Computed values

## near-interface Si dangling-bond defect backed by one N and two C at nitrided SiO₂ on 4H-SiC(11-20), 0.6 Å into the 4H-SiC from interface 2, total charge -1, reaction: Si-H → H in one of that atom's back bonds
r2SCAN results
remark: one path at one site in one model; the bonds that change differ from those named; the same calculation in HSE06 missed its lab check
energy of the transition state relative to the neutral passivated site alone and an electron at the conduction edge of 4H-SiC: 3.03 eV
energy of the final state relative to the neutral passivated site alone and an electron at the conduction edge of 4H-SiC: 2.76 eV